DFT results

1. amorphous AlN, reaction Al-N + HCl → Al-Cl + H-N of one molecule with one Al-N bond, at one 1.85 Å bond picked for a low transition state, with the attacked Al bonded to 4 N, and the leaving N to 4 Al at angles of 88°, 92° and 113° to the bond: r2SCAN+rVV10 (remark: this method missed its lab check on reaction energies; a learned potential made the glass; other bonds change too; the search is unsure in glasses with a metal; the molecule falls apart with no barrier; the attacked bond doesn't fully break) ΔG_rxn (25 °C, each gas at 1 bar) 0.06 eV, ΔG_rxn (400 °C, each gas at 1 bar) 0.68 eV, ΔG_rxn (900 °C, each gas at 1 bar) 1.48 eV
2. TiO2 with an amorphous structure, reaction Ti-O + HF → Ti-F + H-O of one molecule with one Ti-O bond, at one 1.78 Å bond picked for a low transition state, with the attacked Ti bonded to 5 O, and the leaving O to 2 Ti at an angle of 131° to the bond: r2SCAN+rVV10 (remark: this method missed its lab check on reaction energies; a learned potential made the glass; other bonds change too; the search is unsure in glasses with a metal; the attacked bond doesn't fully break; the energy may include a settling of the glass) ΔG_rxn (25 °C, each gas at 1 bar) -0.33 eV, ΔG_rxn (400 °C, each gas at 1 bar) 0.24 eV, ΔG_rxn (900 °C, each gas at 1 bar) 0.97 eV
3. MgAl2O4 with an amorphous structure, reaction Mg-O + H2O → Mg-OH + H-O of one molecule with one Mg-O bond, at one 2.2 Å bond picked as typical, with the attacked Mg bonded to 5 O, and the leaving O to 2 Al and 2 Mg at angles of 90°, 95° and 106° to the bond: r2SCAN+rVV10 (remark: this method missed its lab check on reaction energies; a learned potential made the glass; other bonds change too; the search is unsure in glasses with a metal) ΔG_rxn (25 °C, each gas at 1 bar) 0.90 eV, ΔG_rxn (400 °C, each gas at 1 bar) 1.57 eV, ΔG_rxn (900 °C, each gas at 1 bar) 2.43 eV
4. HfSiO4 with an amorphous structure, reaction Si-O + H2O → Si-OH + H-O of one molecule with one Si-O bond, at one 1.61 Å bond picked as typical, with the attacked Si bonded to 4 O, and the leaving O to 1 Si and 2 Hf at angles of 96° and 159° to the bond: r2SCAN+rVV10 (remark: this method missed its lab check on reaction energies; a learned potential made the glass; other bonds change too; the search is unsure in glasses with a metal; the attacked bond doesn't fully break) ΔG_rxn (25 °C, each gas at 1 bar) 0.58 eV, ΔG_rxn (400 °C, each gas at 1 bar) 1.22 eV, ΔG_rxn (900 °C, each gas at 1 bar) 2.03 eV
5. amorphous Si36N22C28H54 (SiCN:H, [H] = 39 at.%), reaction Si-H + CH3OH → Si-OCH3 + H2 of one molecule with one Si-H bond, at one 1.49 Å bond picked for a low transition state, with the attacked Si bonded to 1 H, 2 N and 1 C, and the leaving H to 1 Si: r2SCAN+rVV10 (remark: this method missed its lab check on reaction energies; the glass is a bond-switching model) free energy change of the reaction at 25 °C with the by-product evolved as gas and every gaseous species at 1 bar -1.08 eV, free energy change of the reaction at 400 °C with the by-product evolved as gas and every gaseous species at 1 bar -0.89 eV, free energy change of the reaction at 900 °C with the by-product evolved as gas and every gaseous species at 1 bar -0.68 eV
6. amorphous Zn2SiO4, reaction Si-O + H2O → Si-OH + H-O of one molecule with one Si-O bond, at one 1.65 Å bond picked as typical, with the attacked Si bonded to 4 O, and the leaving O to 1 Si and 2 Zn at angles of 117° and 134° to the bond: r2SCAN+rVV10 (remark: this method missed its lab check on reaction energies; a learned potential made the glass; other bonds change too; the search is unsure in glasses with a metal) ΔG_rxn (25 °C, each gas at 1 bar) 0.87 eV, ΔG_rxn (400 °C, each gas at 1 bar) 1.54 eV, ΔG_rxn (900 °C, each gas at 1 bar) 2.39 eV
7. H-free a-SiO_xC_y with 9 at.% C (cell composition Si42C10O64), reaction Si-O + H2 → Si-H + H-O of one molecule with one Si-O bond, at one 1.67 Å bond picked for a low transition state, with the attacked Si bonded to 4 O, and the leaving O to 2 Si at an angle of 158° to the bond: r2SCAN+rVV10 (remark: this method missed its lab check on reaction energies; the glass is a bond-switching model) ΔG_rxn (25 °C, each gas at 1 bar) 0.57 eV, ΔG_rxn (400 °C, each gas at 1 bar) 1.03 eV, ΔG_rxn (900 °C, each gas at 1 bar) 1.65 eV
8. BSG (Si30B8O72, B:Si = 4:15), reaction Si-O + HF → Si-F + H-O of one molecule with one Si-O bond, at one 1.63 Å bond picked for a low product, with the attacked Si bonded to 4 O, and the leaving O to 1 B and 1 Si at an angle of 137° to the bond: r2SCAN+rVV10 (remark: this method missed its lab check on reaction energies; the glass is a bond-switching model) ΔG_rxn (25 °C, each gas at 1 bar) -0.50 eV, ΔG_rxn (400 °C, each gas at 1 bar) 0.07 eV, ΔG_rxn (900 °C, each gas at 1 bar) 0.81 eV
9. Si36O75H6 model of amorphous SiO2 with a 1:6 OH-to-Si ratio, reaction Si-OH + H2 → Si-H + H2O of one molecule with one Si-OH bond, at one 1.62 Å bond picked for a low transition state, with the attacked Si bonded to 4 O, and the leaving O to 1 H and 1 Si at an angle of 114° to the bond: r2SCAN+rVV10 (remark: this method missed its lab check on reaction energies; the glass is a bond-switching model) free energy change of the reaction at 25 °C with the by-product evolved as gas and every gaseous species at 1 bar 1.23 eV, free energy change of the reaction at 400 °C with the by-product evolved as gas and every gaseous species at 1 bar 1.10 eV, free energy change of the reaction at 900 °C with the by-product evolved as gas and every gaseous species at 1 bar 0.98 eV
10. phosphosilicate glass (P/Si molar ratio 0.125, simulated as Si32P4O74), reaction P=O + HF → P(F)-OH of one molecule with one P=O bond, at one 1.46 Å bond picked for a low transition state, with the attacked P bonded to 4 O, and the double bond's O to 1 P: r2SCAN+rVV10 (remark: this method missed its lab check on reaction energies; the glass is a bond-switching model) ΔG_rxn (25 °C, each gas at 1 bar) 0.36 eV, ΔG_rxn (400 °C, each gas at 1 bar) 0.96 eV, ΔG_rxn (900 °C, each gas at 1 bar) 1.74 eV
11. As2Se3 with an amorphous structure, reaction As-As + H2O → As-OH + H-As of one molecule with one As-As bond, at one 2.55 Å bond picked as typical, with the attacked As bonded to 2 Se and 1 As, and the leaving As to 2 Se and 1 As at angles of 101° and 103° to the bond: r2SCAN+rVV10 (remark: this method missed its lab check on reaction energies; a learned potential made the glass; the attacked bond doesn't fully break) ΔG_rxn (25 °C, each gas at 1 bar) 1.51 eV, ΔG_rxn (400 °C, each gas at 1 bar) 2.09 eV, ΔG_rxn (900 °C, each gas at 1 bar) 2.80 eV
12. hydrogenated amorphous silicon nitride (SiN:H) with 20% H (modelled as Si44N62H26), reaction Si-H + NH3 → Si-NH2 + H2 of one molecule with one Si-H bond, at one 1.48 Å bond picked as typical, with the attacked Si bonded to H at 1.48, N at 1.73, N at 1.74 and N at 1.81 Å, and the leaving H to 1 Si: r2SCAN+rVV10 (remark: this method missed its lab check on reaction energies; the glass is a bond-switching model; includes a lasting rearrangement of the glass) free energy change of the reaction at 25 °C with the by-product evolved as gas and every gaseous species at 1 bar -0.40 eV, free energy change of the reaction at 400 °C with the by-product evolved as gas and every gaseous species at 1 bar -0.27 eV, free energy change of the reaction at 900 °C with the by-product evolved as gas and every gaseous species at 1 bar -0.16 eV
13. Si-rich a-SiN:H with 13 at.% H (Si52N56H16 model), reaction Si-H + HF → Si-F + H2 of one molecule with one Si-H bond, at one 1.48 Å bond picked as typical, with the attacked Si bonded to 1 H and 3 N, and the leaving H to 1 Si: r2SCAN+rVV10 (remark: this method missed its lab check on reaction energies; the glass is a bond-switching model) free energy change of the reaction at 25 °C with the by-product evolved as gas and every gaseous species at 1 bar -1.55 eV, free energy change of the reaction at 400 °C with the by-product evolved as gas and every gaseous species at 1 bar -1.47 eV, free energy change of the reaction at 900 °C with the by-product evolved as gas and every gaseous species at 1 bar -1.39 eV
14. borophosphosilicate glass (Si28B6P4O75, B:P:Si = 3:2:14), reaction Si-O + NH3 → Si-NH2 + H-O of one molecule with one Si-O bond, at one 1.64 Å bond picked as typical, with the attacked Si bonded to 4 O, and the leaving O to 2 Si at an angle of 128° to the bond: r2SCAN+rVV10 (remark: this method missed its lab check on reaction energies; the glass is a bond-switching model) ΔG_rxn (25 °C, each gas at 1 bar) 1.23 eV, ΔG_rxn (400 °C, each gas at 1 bar) 1.81 eV, ΔG_rxn (900 °C, each gas at 1 bar) 2.52 eV
15. SiBCN (amorphous, 8 at% H, model formula Si28B24N54C8H10), reaction B-N + H2 → B-H + H-N of one molecule with one B-N bond, at one 1.46 Å bond picked as typical, with the attacked B bonded to 2 N and 1 C, and the leaving N to 2 B and 1 Si at angles of 113° and 137° to the bond: r2SCAN+rVV10 (remark: this method missed its lab check on reaction energies; the glass is a bond-switching model; this glass's gap and easiest reactions may be those of defects) ΔG_rxn (25 °C, each gas at 1 bar) 0.30 eV, ΔG_rxn (400 °C, each gas at 1 bar) 0.79 eV, ΔG_rxn (900 °C, each gas at 1 bar) 1.45 eV
16. SrTiO3 with an amorphous structure, reaction Sr-O + H2O → Sr-OH + H-O of one molecule with one Sr-O bond, at one 2.65 Å bond picked as typical, with the attacked Sr bonded to 7 O, and the leaving O to 1 Ti and 3 Sr at angles of 101°, 116° and 125° to the bond: r2SCAN+rVV10 (remark: this method missed its lab check on reaction energies; a learned potential made the glass; other bonds change too; the search is unsure in glasses with a metal) ΔG_rxn (25 °C, each gas at 1 bar) -0.01 eV, ΔG_rxn (400 °C, each gas at 1 bar) 0.62 eV, ΔG_rxn (900 °C, each gas at 1 bar) 1.40 eV
17. a-Si:H with 10 at.% H (H12Si108 model), reaction Si-H + H2 → Si-H + H2 of one molecule with one Si-H bond, at one 1.5 Å bond picked as typical, with the attacked Si bonded to H at 1.50, Si at 2.33, Si at 2.35 and Si at 2.48 Å, and the leaving H to 1 Si: r2SCAN+rVV10 (remark: this method missed its lab check on reaction energies; a learned potential made the glass; some cells of the glass have a lower form; an exchange, so it measures only a rearrangement of the glass) free energy change of the reaction at 25 °C with the by-product evolved as gas and every gaseous species at 1 bar 0.00 eV, free energy change of the reaction at 400 °C with the by-product evolved as gas and every gaseous species at 1 bar 0.00 eV, free energy change of the reaction at 900 °C with the by-product evolved as gas and every gaseous species at 1 bar 0.00 eV
18. organosilicate glass (SiCOH) with 25% of its bridges as Si-CH2-Si (Si32C16O48H32 model), reaction Si-C + HCl → Si-Cl + H-C of one molecule with one Si-C bond, at one 1.87 Å bond picked for a low transition state, with the attacked Si bonded to 2 O and 2 C, and the leaving C to 2 H and 2 Si at angles of 108°, 108° and 120° to the bond: r2SCAN+rVV10 (remark: this method missed its lab check on reaction energies; the glass is a bond-switching model) ΔG_rxn (25 °C, each gas at 1 bar) 0.58 eV, ΔG_rxn (400 °C, each gas at 1 bar) 1.14 eV, ΔG_rxn (900 °C, each gas at 1 bar) 1.88 eV
19. SiOCN (amorphous, 11 at% H, model formula Si40O40N18C10H14), reaction Si-C + HF → Si-F + H-C of one molecule with one Si-C bond, at one 1.86 Å bond picked as typical, with the attacked Si bonded to 2 O, 1 N and 1 C, and the leaving C to 2 H and 2 Si at angles of 109°, 110° and 112° to the bond: r2SCAN+rVV10 (remark: this method missed its lab check on reaction energies; the glass is a bond-switching model) ΔG_rxn (25 °C, each gas at 1 bar) -0.19 eV, ΔG_rxn (400 °C, each gas at 1 bar) 0.39 eV, ΔG_rxn (900 °C, each gas at 1 bar) 1.14 eV
20. Si4O5N2 with an amorphous structure, reaction Si-O + HF → Si-F + H-O of one molecule with one Si-O bond, at one 1.65 Å bond picked for a low product, with the attacked Si bonded to 2 O and 2 N, and the leaving O to 2 Si at an angle of 91° to the bond: r2SCAN+rVV10 (remark: this method missed its lab check on reaction energies; a learned potential made the glass; the attacked bond doesn't fully break) ΔG_rxn (25 °C, each gas at 1 bar) -1.07 eV, ΔG_rxn (400 °C, each gas at 1 bar) -0.50 eV, ΔG_rxn (900 °C, each gas at 1 bar) 0.24 eV
21. Al2SiO5 with an amorphous structure, reaction Al-O + H2O → Al-OH + H-O of one molecule with one Al-O bond, at one 1.81 Å bond picked as typical, with the attacked Al bonded to 4 O, and the leaving O to 3 Al at angles of 110° and 115° to the bond: r2SCAN+rVV10 (remark: this method missed its lab check on reaction energies; a learned potential made the glass; other bonds change too; the search is unsure in glasses with a metal; the attacked bond doesn't fully break) ΔG_rxn (25 °C, each gas at 1 bar) 0.53 eV, ΔG_rxn (400 °C, each gas at 1 bar) 1.16 eV, ΔG_rxn (900 °C, each gas at 1 bar) 1.97 eV
22. Zr2Al2O7 with an amorphous structure, reaction Zr-O + H2O → Zr-OH + H-O of one molecule with one Zr-O bond, at one 2.06 Å bond picked as typical, with the attacked Zr bonded to 8 O, and the leaving O to 3 Zr at angles of 111° and 121° to the bond: r2SCAN+rVV10 (remark: this method missed its lab check on reaction energies; a learned potential made the glass; other bonds change too; the search is unsure in glasses with a metal; the attacked bond doesn't fully break) ΔG_rxn (25 °C, each gas at 1 bar) 2.11 eV, ΔG_rxn (400 °C, each gas at 1 bar) 2.75 eV, ΔG_rxn (900 °C, each gas at 1 bar) 3.58 eV
23. porous organosilicate glass (SiCOH) with two methyl groups to three Si (modelled as Si27C18O45H54), reaction Si-CH3 + HF → Si-F + CH4 of one molecule with one Si-CH3 bond, at one 1.83 Å bond picked as typical, with the attacked Si bonded to 3 O and 1 C, and the leaving C to 3 H and 1 Si at angles of 110°, 110° and 112° to the bond: r2SCAN+rVV10 (remark: this method missed its lab check on reaction energies; the glass is a bond-switching model) free energy change of the reaction at 25 °C with the by-product evolved as gas and every gaseous species at 1 bar -1.53 eV, free energy change of the reaction at 400 °C with the by-product evolved as gas and every gaseous species at 1 bar -1.48 eV, free energy change of the reaction at 900 °C with the by-product evolved as gas and every gaseous species at 1 bar -1.39 eV
24. SiO2 with an amorphous structure, reaction Si-O + HBr → Si-Br + H-O of one molecule with one Si-O bond, at one 1.64 Å bond picked for a low transition state, with the attacked Si bonded to 4 O, and the leaving O to 2 Si at an angle of 128° to the bond: r2SCAN+rVV10 (remark: this method missed its lab check on reaction energies; a learned potential made the glass) ΔG_rxn (25 °C, each gas at 1 bar) 0.59 eV, ΔG_rxn (400 °C, each gas at 1 bar) 1.14 eV, ΔG_rxn (900 °C, each gas at 1 bar) 1.83 eV